Relaxed structures from a DFT study of Mo at the Σ9 (114)[1-10] symmetric tilt grain boundary in fcc Rh

They can include metastable forms and reference structures, such as a clean host or a free molecule. Learned potentials proposed many of the starting structures, and made any amorphous part.

A periodic cell (MoRh215), relaxed in r2SCAN with the first 32 atoms held:
216
Lattice="10.7498 0 0 5.3749 11.4019 0 0 0 24.5042" pbc="T T T"
Rh 3.359 2.843 0.064
Rh 6.047 2.843 0.064
Rh 8.734 2.843 0.064
Rh 11.422 2.843 0.064
Rh 6.047 10.683 0.658
Rh 8.734 10.683 0.658
Rh 11.422 10.683 0.658
Rh 14.109 10.683 0.658
Rh 3.359 6.33 1.08
Rh 6.047 6.33 1.08
Rh 8.734 6.33 1.08
Rh 11.422 6.33 1.08
Rh 2.016 1.375 1.727
Rh 4.703 1.375 1.727
Rh 7.39 1.375 1.727
Rh 10.078 1.375 1.727
Rh 3.359 7.076 22.777
Rh 6.047 7.076 22.777
Rh 8.734 7.076 22.777
Rh 11.422 7.076 22.777
Rh 2.016 0.629 23.424
Rh 4.703 0.629 23.424
Rh 7.39 0.629 23.424
Rh 10.078 0.629 23.424
Rh 4.703 4.982 23.847
Rh 7.39 4.982 23.847
Rh 10.078 4.982 23.847
Rh 12.766 4.982 23.847
Rh 4.703 8.544 24.44
Rh 7.39 8.544 24.44
Rh 10.078 8.544 24.44
Rh 12.766 8.544 24.44
Rh 2.014 4.122 2.225
Rh 4.701 4.125 2.232
Rh 7.39 4.124 2.233
Rh 10.077 4.122 2.225
Rh 6.046 8.625 2.238
Rh 8.734 8.625 2.239
Rh 11.421 8.626 2.239
Rh 14.107 8.625 2.239
Rh 6.047 11.063 3.196
Rh 8.734 11.064 3.197
Rh 11.422 11.064 3.196
Rh 14.109 11.064 3.197
Rh 4.704 6.626 3.374
Rh 7.39 6.625 3.373
Rh 10.078 6.624 3.373
Rh 12.765 6.624 3.373
Rh 3.358 2.27 3.845
Rh 6.047 2.271 3.848
Rh 8.735 2.27 3.845
Rh 11.421 2.271 3.845
Rh 4.703 9.168 4.439
Rh 7.39 9.168 4.439
Rh 10.078 9.168 4.441
Rh 12.765 9.168 4.441
Rh 3.36 4.73 4.651
Rh 6.046 4.732 4.656
Rh 8.732 4.73 4.651
Rh 11.421 4.729 4.651
Rh 2.015 0.385 5.324
Rh 4.703 0.385 5.325
Rh 7.391 0.385 5.324
Rh 10.079 0.385 5.324
Rh 6.047 7.23 5.628
Rh 8.734 7.229 5.627
Rh 11.422 7.225 5.627
Rh 14.109 7.229 5.627
Rh 2.015 2.855 6.132
Rh 4.704 2.861 6.127
Rh 7.39 2.861 6.127
Rh 10.079 2.855 6.132
Rh 6.047 9.881 6.62
Rh 8.733 9.884 6.62
Rh 11.421 9.886 6.621
Rh 14.11 9.884 6.62
Rh 4.702 5.332 6.933
Rh 7.391 5.332 6.933
Rh 10.074 5.321 6.923
Rh 12.769 5.32 6.923
Rh 0.672 0.985 7.597
Rh 3.358 0.989 7.595
Rh 6.047 0.991 7.591
Rh 8.736 0.989 7.595
Rh 4.701 7.943 7.81
Rh 7.393 7.943 7.81
Rh 10.08 7.945 7.806
Rh 12.764 7.945 7.806
Rh 6.047 3.447 8.416
Rh 3.356 3.454 8.409
Rh 8.739 3.454 8.408
Rh 11.422 3.45 8.428
Rh 7.389 10.487 8.868
Rh 10.075 10.505 8.865
Rh 12.768 10.505 8.865
Rh 15.453 10.487 8.868
Rh 3.355 6.054 9.064
Rh 6.047 6.05 9.066
Rh 8.738 6.054 9.064
Rh 11.421 6.075 9.077
Rh 2.012 1.59 10.01
Rh 4.703 1.595 10.014
Rh 7.392 1.594 10.013
Rh 10.084 1.59 10.009
Rh 6.048 8.491 10.009
Rh 8.739 8.499 10.006
Rh 11.422 8.472 10.014
Rh 14.106 8.499 10.006
Rh 4.703 4.339 10.543
Rh 7.391 4.339 10.543
Rh 10.072 4.352 10.569
Rh 12.772 4.353 10.569
Rh 8.735 10.808 11.146
Rh 14.108 10.808 11.146
Rh 6.047 10.788 11.163
Rh 11.422 10.8 11.152
Rh 3.356 6.45 11.61
Rh 6.047 6.437 11.606
Rh 8.738 6.449 11.61
Mo 11.422 6.415 11.622
Rh 3.362 2.829 12.184
Rh 6.046 2.842 12.185
Rh 8.73 2.829 12.183
Rh 11.421 2.817 12.175
Rh 4.698 8.582 12.305
Rh 7.394 8.581 12.305
Rh 10.086 8.583 12.297
Rh 12.756 8.583 12.297
Rh 2.018 0.694 12.923
Rh 4.704 0.699 12.925
Rh 7.388 0.7 12.925
Rh 10.074 0.694 12.923
Rh 4.702 5.061 13.326
Rh 7.392 5.061 13.326
Rh 10.07 5.053 13.3
Rh 12.774 5.052 13.3
Rh 6.046 10.01 13.993
Rh 8.732 10.012 14.002
Rh 11.421 10.014 13.992
Rh 14.11 10.013 14.002
Rh 11.422 7.255 14.426
Rh 2.006 2.761 14.487
Rh 4.702 2.767 14.492
Rh 7.392 2.768 14.492
Rh 10.087 2.761 14.486
Rh 6.048 7.266 14.455
Rh 8.73 7.274 14.477
Rh 14.115 7.273 14.476
Rh 2.017 0.323 15.461
Rh 4.704 0.331 15.458
Rh 7.39 0.331 15.458
Rh 10.077 0.323 15.461
Rh 3.361 4.769 15.63
Rh 6.047 4.774 15.62
Rh 8.733 4.769 15.63
Rh 11.422 4.77 15.614
Rh 4.703 9.123 16.105
Rh 7.392 9.123 16.106
Rh 10.08 9.121 16.099
Rh 12.765 9.121 16.099
Rh 3.358 2.23 16.696
Rh 6.047 2.231 16.697
Rh 8.736 2.23 16.696
Rh 11.422 2.228 16.693
Rh 4.702 6.669 16.9
Rh 7.39 6.669 16.9
Rh 10.077 6.665 16.896
Rh 12.764 6.665 16.896
Rh 6.046 11.014 17.589
Rh 8.735 11.015 17.587
Rh 11.421 11.014 17.585
Rh 14.107 11.015 17.587
Rh 2.014 4.171 17.874
Rh 4.703 4.171 17.877
Rh 7.39 4.171 17.877
Rh 10.08 4.171 17.874
Rh 6.047 8.543 18.382
Rh 8.734 8.543 18.383
Rh 11.421 8.543 18.379
Rh 14.109 8.543 18.383
Rh 2.015 1.518 18.88
Rh 4.702 1.517 18.88
Rh 7.39 1.517 18.88
Rh 10.077 1.517 18.88
Rh 3.359 6.072 19.175
Rh 6.047 6.074 19.175
Rh 8.735 6.072 19.175
Rh 11.422 6.073 19.175
Rh 7.391 10.421 19.859
Rh 10.079 10.42 19.858
Rh 12.766 10.42 19.858
Rh 15.453 10.421 19.859
Rh 3.359 3.46 20.06
Rh 6.046 3.462 20.056
Rh 8.734 3.46 20.06
Rh 11.421 3.46 20.06
Rh 4.702 7.963 20.662
Rh 7.39 7.963 20.662
Rh 10.078 7.963 20.661
Rh 12.764 7.963 20.661
Rh 0.671 0.918 21.131
Rh 3.359 0.917 21.133
Rh 6.046 0.918 21.131
Rh 8.734 0.917 21.133
Rh 4.702 5.359 21.307
Rh 7.391 5.359 21.307
Rh 10.078 5.358 21.307
Rh 12.765 5.358 21.307
Rh 2.016 2.922 22.265
Rh 4.703 2.922 22.264
Rh 7.389 2.922 22.264
Rh 10.077 2.922 22.265
Rh 6.046 9.82 22.283
Rh 8.733 9.82 22.284
Rh 11.421 9.82 22.282
Rh 14.108 9.821 22.283

A periodic cell (MoRh215), relaxed in r2SCAN with the first 32 atoms held:
216
Lattice="10.7498 0 0 5.3749 11.4019 0 0 0 24.5042" pbc="T T T"
Rh 3.359 2.843 0.064
Rh 6.047 2.843 0.064
Rh 8.734 2.843 0.064
Rh 11.422 2.843 0.064
Rh 6.047 10.683 0.658
Rh 8.734 10.683 0.658
Rh 11.422 10.683 0.658
Rh 14.109 10.683 0.658
Rh 3.359 6.33 1.08
Rh 6.047 6.33 1.08
Rh 8.734 6.33 1.08
Rh 11.422 6.33 1.08
Rh 2.016 1.375 1.727
Rh 4.703 1.375 1.727
Rh 7.39 1.375 1.727
Rh 10.078 1.375 1.727
Rh 3.359 7.076 22.777
Rh 6.047 7.076 22.777
Rh 8.734 7.076 22.777
Rh 11.422 7.076 22.777
Rh 2.016 0.629 23.424
Rh 4.703 0.629 23.424
Rh 7.39 0.629 23.424
Rh 10.078 0.629 23.424
Rh 4.703 4.982 23.847
Rh 7.39 4.982 23.847
Rh 10.078 4.982 23.847
Rh 12.766 4.982 23.847
Rh 4.703 8.544 24.44
Rh 7.39 8.544 24.44
Rh 10.078 8.544 24.44
Rh 12.766 8.544 24.44
Rh 2.014 4.123 2.224
Rh 4.702 4.12 2.223
Rh 7.389 4.12 2.223
Rh 10.077 4.122 2.223
Rh 6.046 8.626 2.239
Rh 8.733 8.625 2.239
Rh 11.421 8.624 2.24
Rh 14.108 8.625 2.24
Rh 6.047 11.062 3.195
Rh 8.735 11.061 3.197
Rh 11.422 11.061 3.199
Rh 14.109 11.061 3.197
Rh 4.703 6.623 3.371
Rh 7.39 6.623 3.371
Rh 10.08 6.62 3.372
Rh 12.763 6.62 3.372
Rh 3.36 2.266 3.842
Rh 6.047 2.268 3.843
Rh 8.733 2.265 3.842
Rh 11.421 2.27 3.839
Rh 4.704 9.168 4.444
Rh 7.389 9.168 4.444
Rh 10.076 9.164 4.446
Rh 12.766 9.164 4.446
Rh 3.36 4.723 4.645
Rh 8.733 4.723 4.645
Rh 6.046 4.725 4.651
Rh 11.421 4.724 4.662
Rh 2.015 0.379 5.324
Rh 4.703 0.379 5.33
Rh 7.391 0.379 5.331
Rh 10.078 0.38 5.324
Rh 6.047 7.225 5.627
Rh 8.723 7.216 5.608
Rh 11.422 7.226 5.629
Rh 14.12 7.216 5.607
Rh 2.015 2.856 6.121
Rh 4.705 2.853 6.125
Rh 7.389 2.852 6.125
Rh 10.078 2.856 6.121
Rh 6.047 9.881 6.632
Rh 8.733 9.883 6.626
Rh 11.421 9.881 6.617
Rh 14.109 9.883 6.626
Rh 4.702 5.325 6.925
Rh 7.391 5.325 6.925
Rh 10.076 5.328 6.925
Rh 12.766 5.329 6.925
Rh 0.672 0.971 7.598
Rh 3.348 0.995 7.583
Rh 6.047 0.973 7.605
Rh 8.747 0.995 7.583
Rh 4.699 7.941 7.809
Rh 7.395 7.941 7.81
Rh 10.087 7.952 7.822
Rh 12.757 7.952 7.823
Rh 3.359 3.441 8.409
Rh 6.047 3.431 8.41
Rh 8.735 3.441 8.408
Rh 11.422 3.414 8.403
Rh 7.397 10.481 8.879
Rh 10.09 10.46 8.897
Rh 12.752 10.459 8.897
Rh 15.446 10.481 8.879
Rh 3.359 6.045 9.056
Rh 6.047 6.044 9.054
Rh 8.735 6.045 9.056
Rh 11.422 6.049 9.055
Rh 2.017 1.577 10.022
Rh 4.703 1.577 10.017
Rh 7.393 1.577 10.017
Rh 10.078 1.577 10.022
Rh 6.047 8.476 10.015
Rh 8.751 8.482 10.025
Mo 11.421 8.494 10.024
Rh 14.094 8.482 10.025
Rh 4.703 4.327 10.528
Rh 7.391 4.327 10.528
Rh 10.079 4.322 10.524
Rh 12.764 4.322 10.524
Rh 6.047 10.775 11.168
Rh 8.731 10.781 11.178
Rh 11.421 10.794 11.162
Rh 14.112 10.781 11.178
Rh 3.355 6.414 11.596
Rh 6.047 6.417 11.597
Rh 8.738 6.414 11.596
Rh 11.421 6.407 11.567
Rh 3.36 2.857 12.191
Rh 6.046 2.853 12.189
Rh 8.733 2.857 12.191
Rh 11.421 2.862 12.192
Rh 4.702 8.554 12.32
Rh 7.39 8.553 12.32
Rh 10.088 8.551 12.321
Rh 12.754 8.551 12.32
Rh 2.009 0.723 12.912
Rh 4.698 0.72 12.923
Rh 7.394 0.72 12.923
Rh 10.083 0.723 12.912
Rh 4.701 5.075 13.336
Rh 7.392 5.075 13.337
Rh 10.076 5.08 13.349
Rh 12.767 5.08 13.349
Rh 6.046 10.027 13.978
Rh 8.73 10.037 13.974
Rh 11.421 10.028 13.981
Rh 14.111 10.036 13.974
Rh 2.016 2.781 14.495
Rh 4.704 2.781 14.495
Rh 7.389 2.78 14.495
Rh 10.078 2.781 14.495
Rh 6.047 7.284 14.473
Rh 8.727 7.273 14.501
Rh 11.422 7.286 14.47
Rh 14.117 7.273 14.501
Rh 2.015 0.342 15.451
Rh 4.704 0.34 15.455
Rh 7.39 0.34 15.455
Rh 10.079 0.342 15.451
Rh 3.361 4.778 15.635
Rh 6.047 4.783 15.63
Rh 8.732 4.778 15.635
Rh 11.422 4.784 15.631
Rh 4.704 9.136 16.095
Rh 7.391 9.136 16.095
Rh 10.078 9.134 16.095
Rh 12.767 9.134 16.095
Rh 3.359 2.238 16.699
Rh 6.047 2.238 16.699
Rh 8.735 2.238 16.699
Rh 11.422 2.236 16.698
Rh 4.702 6.678 16.906
Rh 7.389 6.678 16.906
Rh 10.077 6.678 16.908
Rh 12.764 6.678 16.908
Rh 6.046 11.024 17.581
Rh 8.733 11.023 17.581
Rh 11.421 11.023 17.582
Rh 14.109 11.023 17.581
Rh 2.015 4.178 17.882
Rh 4.703 4.179 17.881
Rh 7.391 4.179 17.882
Rh 10.079 4.178 17.882
Rh 6.047 8.553 18.38
Rh 8.734 8.552 18.379
Rh 11.421 8.552 18.381
Rh 14.109 8.552 18.379
Rh 2.015 1.523 18.881
Rh 4.702 1.523 18.881
Rh 7.39 1.523 18.88
Rh 10.077 1.523 18.881
Rh 3.36 6.08 19.18
Rh 6.047 6.081 19.179
Rh 8.733 6.08 19.18
Rh 11.422 6.08 19.18
Rh 7.39 10.426 19.855
Rh 10.078 10.426 19.855
Rh 12.766 10.426 19.855
Rh 15.453 10.426 19.855
Rh 3.359 3.464 20.063
Rh 6.046 3.464 20.062
Rh 8.734 3.464 20.063
Rh 11.421 3.464 20.062
Rh 4.702 7.968 20.661
Rh 7.389 7.968 20.66
Rh 10.077 7.968 20.661
Rh 12.764 7.968 20.661
Rh 0.671 0.92 21.132
Rh 3.359 0.919 21.132
Rh 6.046 0.92 21.131
Rh 8.734 0.919 21.132
Rh 4.702 5.361 21.308
Rh 7.39 5.361 21.308
Rh 10.077 5.361 21.309
Rh 12.765 5.361 21.309
Rh 2.015 2.923 22.266
Rh 4.702 2.923 22.266
Rh 7.39 2.923 22.265
Rh 10.077 2.923 22.266
Rh 6.046 9.822 22.283
Rh 8.733 9.822 22.282
Rh 11.42 9.823 22.283
Rh 14.108 9.822 22.283

A periodic cell (MoRh215), relaxed in r2SCAN with the first 32 atoms held:
216
Lattice="10.7498 0 0 5.3749 11.4019 0 0 0 24.5042" pbc="T T T"
Rh 3.359 2.843 0.064
Rh 6.047 2.843 0.064
Rh 8.734 2.843 0.064
Rh 11.422 2.843 0.064
Rh 6.047 10.683 0.658
Rh 8.734 10.683 0.658
Rh 11.422 10.683 0.658
Rh 14.109 10.683 0.658
Rh 3.359 6.33 1.08
Rh 6.047 6.33 1.08
Rh 8.734 6.33 1.08
Rh 11.422 6.33 1.08
Rh 2.016 1.375 1.727
Rh 4.703 1.375 1.727
Rh 7.39 1.375 1.727
Rh 10.078 1.375 1.727
Rh 3.359 7.076 22.777
Rh 6.047 7.076 22.777
Rh 8.734 7.076 22.777
Rh 11.422 7.076 22.777
Rh 2.016 0.629 23.424
Rh 4.703 0.629 23.424
Rh 7.39 0.629 23.424
Rh 10.078 0.629 23.424
Rh 4.703 4.982 23.847
Rh 7.39 4.982 23.847
Rh 10.078 4.982 23.847
Rh 12.766 4.982 23.847
Rh 4.703 8.544 24.44
Rh 7.39 8.544 24.44
Rh 10.078 8.544 24.44
Rh 12.766 8.544 24.44
Rh 2.014 4.12 2.226
Rh 4.702 4.118 2.219
Rh 7.389 4.118 2.22
Rh 10.077 4.121 2.225
Rh 6.046 8.626 2.238
Rh 8.734 8.624 2.239
Rh 11.42 8.624 2.241
Rh 14.107 8.624 2.239
Rh 6.047 11.06 3.196
Rh 8.736 11.06 3.197
Rh 11.422 11.061 3.197
Rh 14.108 11.06 3.197
Rh 4.705 6.625 3.372
Rh 7.388 6.625 3.372
Rh 10.078 6.619 3.375
Rh 12.765 6.619 3.375
Rh 3.358 2.262 3.845
Rh 6.047 2.267 3.844
Rh 8.736 2.262 3.845
Rh 11.422 2.263 3.853
Rh 4.702 9.162 4.441
Rh 7.391 9.162 4.441
Rh 10.077 9.164 4.446
Rh 12.766 9.164 4.446
Rh 3.373 4.72 4.614
Rh 8.72 4.72 4.614
Rh 6.046 4.727 4.652
Rh 11.421 4.725 4.659
Rh 2.015 0.381 5.323
Rh 4.705 0.381 5.327
Rh 7.389 0.381 5.327
Rh 10.078 0.382 5.323
Rh 6.047 7.225 5.632
Rh 8.736 7.216 5.622
Rh 11.421 7.229 5.621
Rh 14.107 7.216 5.622
Rh 2.019 2.858 6.124
Rh 4.702 2.856 6.125
Rh 7.392 2.856 6.124
Rh 10.075 2.857 6.124
Rh 6.046 9.876 6.624
Rh 8.722 9.896 6.616
Rh 11.421 9.88 6.626
Rh 14.121 9.896 6.615
Rh 4.695 5.324 6.926
Rh 7.398 5.324 6.926
Rh 10.094 5.322 6.956
Rh 12.749 5.322 6.956
Rh 0.673 0.962 7.591
Rh 3.357 0.982 7.599
Rh 6.048 0.977 7.6
Rh 8.738 0.982 7.6
Rh 4.698 7.936 7.807
Rh 7.396 7.936 7.807
Rh 10.083 7.925 7.812
Rh 12.76 7.924 7.812
Rh 3.361 3.436 8.41
Rh 6.047 3.442 8.411
Rh 8.733 3.436 8.41
Rh 11.422 3.448 8.419
Rh 7.393 10.48 8.878
Rh 10.079 10.479 8.875
Rh 12.764 10.479 8.875
Rh 15.45 10.48 8.878
Rh 3.353 6.038 9.064
Rh 6.047 6.045 9.058
Rh 8.74 6.038 9.064
Mo 11.421 6.068 9.056
Rh 2.016 1.583 10.022
Rh 4.702 1.586 10.024
Rh 7.394 1.586 10.024
Rh 10.08 1.583 10.022
Rh 6.047 8.479 10.01
Rh 8.737 8.481 10.015
Rh 11.422 8.462 10.014
Rh 14.108 8.481 10.015
Rh 4.702 4.327 10.534
Rh 7.393 4.327 10.534
Rh 10.08 4.322 10.526
Rh 12.764 4.322 10.526
Rh 6.047 10.781 11.166
Rh 8.74 10.782 11.169
Rh 11.421 10.822 11.166
Rh 14.103 10.782 11.169
Rh 3.357 6.422 11.602
Rh 6.047 6.423 11.6
Rh 8.736 6.422 11.603
Rh 11.421 6.419 11.58
Rh 3.373 2.845 12.206
Rh 8.719 2.845 12.205
Rh 6.046 2.853 12.198
Rh 11.421 2.856 12.194
Rh 4.699 8.562 12.313
Rh 7.393 8.562 12.313
Rh 10.082 8.559 12.32
Rh 12.76 8.559 12.32
Rh 2.013 0.717 12.911
Rh 4.702 0.716 12.927
Rh 7.391 0.716 12.927
Rh 10.079 0.717 12.911
Rh 4.702 5.074 13.337
Rh 7.391 5.074 13.336
Rh 10.08 5.075 13.338
Rh 12.763 5.076 13.339
Rh 6.046 10.024 13.978
Rh 8.732 10.027 13.982
Rh 11.421 10.025 13.981
Rh 14.11 10.027 13.982
Rh 2.014 2.78 14.494
Rh 4.704 2.78 14.502
Rh 7.389 2.78 14.502
Rh 10.079 2.78 14.494
Rh 6.047 7.282 14.477
Rh 8.736 7.283 14.478
Rh 11.422 7.289 14.516
Rh 14.108 7.283 14.478
Rh 2.015 0.34 15.451
Rh 4.703 0.339 15.458
Rh 7.391 0.339 15.458
Rh 10.078 0.34 15.451
Rh 3.359 4.782 15.63
Rh 6.047 4.784 15.629
Rh 8.735 4.782 15.63
Rh 11.422 4.783 15.628
Rh 4.705 9.136 16.099
Rh 7.39 9.136 16.099
Rh 10.078 9.139 16.103
Rh 12.767 9.138 16.103
Rh 3.358 2.236 16.7
Rh 6.047 2.238 16.702
Rh 8.735 2.236 16.701
Rh 11.422 2.236 16.699
Rh 4.702 6.678 16.905
Rh 7.389 6.678 16.905
Rh 10.076 6.678 16.906
Rh 12.765 6.678 16.906
Rh 6.046 11.024 17.582
Rh 8.732 11.024 17.584
Rh 11.421 11.024 17.585
Rh 14.11 11.024 17.584
Rh 2.015 4.178 17.881
Rh 4.703 4.179 17.881
Rh 7.391 4.179 17.881
Rh 10.078 4.178 17.881
Rh 6.047 8.552 18.38
Rh 8.734 8.552 18.381
Rh 11.421 8.552 18.383
Rh 14.109 8.552 18.381
Rh 2.014 1.524 18.882
Rh 4.701 1.523 18.883
Rh 7.391 1.523 18.883
Rh 10.078 1.524 18.882
Rh 3.359 6.08 19.179
Rh 6.047 6.08 19.179
Rh 8.734 6.08 19.179
Rh 11.422 6.08 19.179
Rh 7.391 10.426 19.856
Rh 10.078 10.426 19.858
Rh 12.766 10.426 19.858
Rh 15.454 10.426 19.856
Rh 3.359 3.465 20.062
Rh 6.046 3.464 20.062
Rh 8.734 3.465 20.062
Rh 11.421 3.465 20.063
Rh 4.702 7.968 20.661
Rh 7.389 7.968 20.661
Rh 10.076 7.968 20.662
Rh 12.764 7.968 20.662
Rh 0.671 0.92 21.133
Rh 3.358 0.92 21.133
Rh 6.046 0.92 21.133
Rh 8.734 0.92 21.133
Rh 4.703 5.361 21.308
Rh 7.39 5.361 21.309
Rh 10.077 5.361 21.308
Rh 12.765 5.361 21.308
Rh 2.015 2.924 22.265
Rh 4.702 2.923 22.265
Rh 7.39 2.923 22.265
Rh 10.077 2.924 22.266
Rh 6.046 9.821 22.283
Rh 8.733 9.821 22.282
Rh 11.42 9.824 22.283
Rh 14.108 9.822 22.282

A slab (MoRh215, net moment 2.7 μB), relaxed in r2SCAN with the first 32 atoms held:
216
Lattice="10.7498 0 0 5.3749 11.4019 0 0 0 37.09" pbc="T T F"
Rh 3.36 7.096 17.914
Rh 6.048 7.096 17.914
Rh 8.735 7.096 17.914
Rh 11.423 7.096 17.914
Rh 2.017 0.627 18.522
Rh 4.704 0.627 18.522
Rh 7.391 0.627 18.522
Rh 10.079 0.627 18.522
Rh 4.704 5.004 19.015
Rh 7.391 5.004 19.015
Rh 10.079 5.004 19.015
Rh 12.767 5.004 19.015
Rh 4.704 8.548 19.587
Rh 7.391 8.548 19.587
Rh 10.079 8.548 19.587
Rh 12.767 8.548 19.587
Rh 3.36 2.859 19.709
Rh 6.048 2.859 19.709
Rh 8.735 2.859 19.709
Rh 11.423 2.859 19.709
Rh 6.048 10.693 20.263
Rh 8.735 10.693 20.263
Rh 11.423 10.693 20.263
Rh 14.11 10.693 20.263
Rh 3.36 6.315 20.772
Rh 6.048 6.315 20.772
Rh 8.735 6.315 20.772
Rh 11.423 6.315 20.772
Rh 2.017 1.376 21.355
Rh 4.704 1.376 21.355
Rh 7.391 1.376 21.355
Rh 10.079 1.376 21.355
Rh 8.745 5.935 6.503
Rh 11.414 5.935 6.503
Rh 3.363 5.962 6.473
Rh 6.047 5.962 6.473
Rh 8.742 3.244 7.382
Rh 11.417 3.243 7.382
Rh 3.374 3.286 7.355
Rh 6.035 3.285 7.355
Rh 4.704 7.894 7.683
Rh 7.385 7.89 7.694
Rh 10.079 7.877 7.702
Rh 12.773 7.89 7.695
Rh 2.02 0.874 7.974
Rh 4.705 0.889 7.965
Rh 7.39 0.874 7.974
Rh 10.079 0.897 7.962
Mo 4.705 5.296 8.475
Rh 7.366 5.34 8.582
Rh 10.079 5.331 8.587
Rh 12.793 5.339 8.582
Rh 6.051 9.925 8.901
Rh 8.734 9.91 8.896
Rh 11.426 9.91 8.896
Rh 14.109 9.924 8.901
Rh 2.023 2.861 9.566
Rh 4.705 2.87 9.553
Rh 7.386 2.861 9.566
Rh 10.08 2.865 9.575
Rh 6.032 7.298 9.884
Rh 8.731 7.319 9.898
Rh 11.429 7.319 9.898
Rh 14.127 7.298 9.883
Rh 2.019 0.314 10.424
Rh 4.705 0.282 10.426
Rh 7.391 0.314 10.424
Rh 10.079 0.309 10.421
Rh 3.369 4.783 10.801
Rh 6.04 4.783 10.801
Rh 8.732 4.779 10.807
Rh 11.427 4.779 10.807
Rh 4.705 9.206 11.211
Rh 7.4 9.222 11.234
Rh 10.08 9.202 11.229
Rh 12.76 9.222 11.234
Rh 3.367 2.226 11.744
Rh 6.042 2.226 11.744
Rh 8.731 2.226 11.75
Rh 11.427 2.226 11.75
Rh 4.705 6.692 12.118
Rh 7.387 6.693 12.114
Rh 10.079 6.692 12.115
Rh 12.772 6.693 12.114
Rh 6.047 11.082 12.637
Rh 8.734 11.08 12.638
Rh 11.425 11.08 12.639
Rh 14.111 11.082 12.636
Rh 2.011 4.146 13.049
Rh 4.705 4.149 13.034
Rh 7.398 4.146 13.049
Rh 10.079 4.15 13.036
Rh 6.049 8.592 13.502
Rh 8.736 8.59 13.51
Rh 11.423 8.59 13.51
Rh 14.11 8.592 13.502
Rh 2.018 1.559 13.975
Rh 4.704 1.556 13.969
Rh 7.39 1.559 13.975
Rh 10.079 1.56 13.971
Rh 3.36 6.079 14.349
Rh 6.048 6.079 14.349
Rh 8.735 6.082 14.349
Rh 11.422 6.082 14.349
Rh 7.392 10.46 14.949
Rh 10.08 10.46 14.949
Rh 12.768 10.459 14.949
Rh 15.455 10.46 14.944
Rh 3.361 3.475 15.218
Rh 6.047 3.475 15.218
Rh 8.734 3.478 15.215
Rh 11.425 3.478 15.215
Rh 4.704 7.989 15.782
Rh 7.392 7.988 15.784
Rh 10.079 7.989 15.786
Rh 12.766 7.987 15.784
Rh 0.673 0.944 16.233
Rh 3.361 0.945 16.233
Rh 6.048 0.945 16.233
Rh 8.736 0.943 16.233
Rh 4.704 5.369 16.478
Rh 7.391 5.369 16.478
Rh 10.079 5.37 16.478
Rh 12.766 5.37 16.478
Rh 2.015 2.935 17.415
Rh 4.705 2.935 17.415
Rh 7.394 2.935 17.415
Rh 10.079 2.935 17.409
Rh 6.047 9.837 17.383
Rh 8.735 9.838 17.384
Rh 11.422 9.838 17.384
Rh 14.11 9.837 17.384
Rh 2.016 4.139 21.918
Rh 4.703 4.139 21.918
Rh 7.391 4.139 21.918
Rh 10.078 4.138 21.917
Rh 6.048 8.629 21.876
Rh 8.735 8.629 21.876
Rh 11.423 8.629 21.876
Rh 14.11 8.629 21.876
Rh 6.047 11.062 22.809
Rh 8.735 11.062 22.809
Rh 11.422 11.062 22.809
Rh 14.109 11.062 22.809
Rh 4.704 6.648 23.067
Rh 7.391 6.648 23.067
Rh 10.079 6.648 23.067
Rh 12.766 6.648 23.067
Rh 3.36 2.279 23.473
Rh 6.048 2.279 23.473
Rh 8.735 2.279 23.473
Rh 11.422 2.279 23.473
Rh 4.704 9.17 24.077
Rh 7.391 9.17 24.077
Rh 10.079 9.17 24.077
Rh 12.766 9.17 24.077
Rh 3.361 4.753 24.35
Rh 6.048 4.753 24.35
Rh 8.735 4.753 24.35
Rh 11.423 4.753 24.35
Rh 2.016 0.363 24.935
Rh 4.704 0.363 24.934
Rh 7.391 0.363 24.935
Rh 10.079 0.363 24.934
Rh 6.048 7.27 25.34
Rh 8.735 7.27 25.34
Rh 11.422 7.27 25.34
Rh 14.11 7.27 25.34
Rh 2.016 2.875 25.753
Rh 4.704 2.875 25.753
Rh 7.391 2.875 25.753
Rh 10.079 2.875 25.753
Rh 6.047 9.843 26.273
Rh 8.735 9.843 26.273
Rh 11.422 9.843 26.273
Rh 14.11 9.843 26.273
Rh 4.704 5.375 26.63
Rh 7.391 5.375 26.63
Rh 10.078 5.375 26.63
Rh 12.766 5.375 26.63
Rh 0.673 0.959 27.148
Rh 3.36 0.959 27.148
Rh 6.048 0.959 27.148
Rh 8.735 0.959 27.148
Rh 4.703 7.888 27.569
Rh 7.39 7.888 27.569
Rh 10.078 7.888 27.569
Rh 12.765 7.888 27.569
Rh 3.36 3.464 27.984
Rh 6.047 3.464 27.984
Rh 8.735 3.464 27.984
Rh 11.422 3.464 27.984
Rh 7.392 10.46 28.474
Rh 10.079 10.46 28.474
Rh 12.767 10.46 28.474
Rh 15.454 10.46 28.474
Rh 3.36 6.038 28.925
Rh 6.048 6.038 28.925
Rh 8.735 6.038 28.925
Rh 11.423 6.038 28.925
Rh 2.017 1.624 29.427
Rh 4.705 1.624 29.427
Rh 7.392 1.624 29.427
Rh 10.079 1.624 29.427
Rh 6.048 8.569 29.724
Rh 8.736 8.569 29.724
Rh 11.423 8.569 29.724
Rh 14.11 8.569 29.724
Rh 2.017 4.142 30.102
Rh 4.704 4.142 30.102
Rh 7.391 4.142 30.102
Rh 10.079 4.142 30.102
Rh 6.048 11.108 30.589
Rh 8.735 11.108 30.589
Rh 11.423 11.108 30.589
Rh 14.11 11.108 30.589
